Compound  Space group  System  Functional  Result
Ca2ScAsS2  #156  -  r2SCAN+rVV10  density 3.34 g/cm³; energy above competing phases 33 meV/atom; cohesive energy 5.13 eV/atom; states at Fermi level 0.08 per eV per atom
VCrGe2  #62  -  r²SCAN  theoretical band gap 0.00 eV
Sr2GeO3  #173  -  r²SCAN  volume 16.6 Å³ per atom
Ta3BC2  #59  -  r²SCAN  density 14.29 g/cm³; energy above competing phases 8 meV/atom; cohesive energy 8.29 eV/atom; states at Fermi level 0.24 per eV per atom
LiBiS2  #62  -  HSE06  theoretical band gap 2.21 eV
Pd6Sc5Te18  #12  spin polarisation off  r2SCAN+rVV10  density 6.79 g/cm³; cohesive energy 3.97 eV/atom; states at Fermi level 0.601 per eV per atom
CrNb12O9  I4mm  double counting: following, bands: pbesol, kelvin: 600  PBEsol+DMFT at 600 K, paramagnetic  paramagnet's gap by DMFT 0.0 eV; paramagnet's largest lasting local moment along one axis by DMFT 2.23 μB; largest instantaneous local moment along one axis by DMFT 2.91 μB
Li2CoPt6Ga3  #139  -  r²SCAN  largest atomic moment 2.08 μB; magnetisation 0.17 T; size of the spin polarisation at Fermi level 21 %; lead of parallel spins over the best other order 39 meV per magnetic atom